First-principles data

According to r2SCAN-D4//ωB97X-D3(BJ), gaseous S(NEtMe)2 (name: bis(ethylmethylamido)sulfur) (remark: not checked against measurements) has a VIE of 7.60 eV and an adiabatic IP of 6.84 eV. At the PBE0-D3(BJ)//ωB97X-D3(BJ) level, gaseous WCl5(NEt2) (name: pentachloro(diethylamido)tungsten) (remark: not checked against measurements) shows a VIE of 9.26 eV, an EA (vertical) of 3.36 eV, an electron affinity (adiabatic) of 3.56 eV and an anion VDE of 3.70 eV. According to r2SCAN-D4//ωB97X-D3(BJ), gaseous MoF5(NiPr2) (name: (diisopropylamido)pentafluoromolybdenum) (remark: not checked against measurements) has a VIE of 9.52 eV, an EA (vertical) of 2.46 eV, an electron affinity (adiabatic) of 3.00 eV and an anion VDE of 3.16 eV. At the ωB97M-V//ωB97X-D3(BJ) level, gaseous NbCl4(NHtBu) (name: (tert-butylamido)tetrachloroniobium) (remark: not checked against measurements) shows a VIE of 9.93 eV, an EA (vertical) of 2.45 eV, an electron affinity (adiabatic) of 2.98 eV and an anion VDE of 3.27 eV. At the ωB97M-V//ωB97X-D3(BJ) level, gaseous CoCp(NMe3) (name: (cyclopentadienyl)(trimethylamine)cobalt) (remark: not checked against measurements) shows a VIE of 5.57 eV and an adiabatic IP of 5.55 eV. At the ωB97M-V//ωB97X-D3(BJ) level, gaseous Y(OH)(OiPr)2 (name: hydroxodiisopropoxoyttrium) (remark: not checked against measurements) shows a VIE of 9.28 eV, an adiabatic IP of 8.53 eV, an EA (vertical) of 0.09 eV, an electron affinity (adiabatic) of 0.33 eV and an anion VDE of 0.55 eV. According to r2SCAN-D4//ωB97X-D3(BJ), gaseous YCp2(SiH3) (name: bis(cyclopentadienyl)(silyl)yttrium) (remark: not checked against measurements) has a VIE of 7.44 eV, an IE_ad (rearranged cation structure) of 6.80 eV, an EA (vertical) of 0.58 eV, an electron affinity (adiabatic) of 0.76 eV and an anion VDE of 0.77 eV. At the CCSD(T)//ωB97X-D3(BJ) level, gaseous Si(CH2SiMe3)Cl3 (name: trichloro(trimethylsilylmethyl)silane) (remark: not checked against measurements) shows a VIE of 10.63 eV and an adiabatic IP of 9.56 eV. At the r2SCAN-D4//ωB97X-D3(BJ) level, gaseous VCl3(NiPr2) (name: trichloro(diisopropylamido)vanadium) (remark: not checked against measurements) shows a VIE of 7.73 eV, an EA (vertical) of 1.91 eV, an electron affinity (adiabatic) of 2.44 eV and an anion VDE of 2.70 eV. According to CCSD(T)//ωB97X-D3(BJ), gaseous InCpMe2 (name: (cyclopentadienyl)dimethylindium) (remark: not checked against measurements) has a VIE of 8.03 eV, an adiabatic IP of 7.51 eV, an adiabatic electron affinity (rearranged anion) of 0.57 eV and a VDE of the rearranged anion of 1.50 eV. According to r2SCAN-D4//ωB97X-D3(BJ), gaseous Te(NHMe)(NEtMe) (name: (ethylmethylamido)(methylamido)tellurium) (remark: not checked against measurements) has a VIE of 7.55 eV, an electron affinity (adiabatic) of 0.62 eV and an anion VDE of 1.56 eV. At the B2GP-PLYP-D3(BJ)//ωB97X-D3(BJ) level, gaseous CoCp(CO)(SMe2) (name: carbonyl(cyclopentadienyl)(dimethyl sulfide)cobalt) (remark: not checked against measurements; the double hybrid and the other functionals disagree; a ground state's spin is unsure; an electronic state is unsure) shows a VIE of 7.08 eV. According to PBE0-D3(BJ)//ωB97X-D3(BJ), gaseous BMe3(PMe3) (name: trimethyl(trimethylphosphine)boron) (remark: not checked against measurements) has a VIE of 8.75 eV and an adiabatic IP of 7.98 eV. At the ωB97M-V//ωB97X-D3(BJ) level, gaseous BCl2(iPr-amd) (name: dichloro(N,N'-diisopropylacetamidinato)borane) (remark: not checked against measurements) shows a VIE of 8.35 eV, an adiabatic IP of 8.06 eV, an electron affinity (adiabatic) of 0.10 eV and an anion VDE of 1.55 eV. At the ωB97M-V//ωB97X-D3(BJ) level, gaseous Mo(CO)5(NMe3) (name: pentacarbonyl(trimethylamine)molybdenum) (remark: not checked against measurements) shows a VIE of 7.39 eV, an EA (vertical) of 0.10 eV, an AEA to a weakly bound anionic complex of fragments of 0.65 eV and a vertical detachment energy (VDE) of the anion as a loosely bound fragment complex of 2.01 eV. According to r2SCAN-D4//ωB97X-D3(BJ), gaseous SbCl2(NEt2) (name: dichloro(diethylamido)antimony) (remark: not checked against measurements) has a VIE of 8.24 eV, an electron affinity (adiabatic) of 1.54 eV and an anion VDE of 2.86 eV.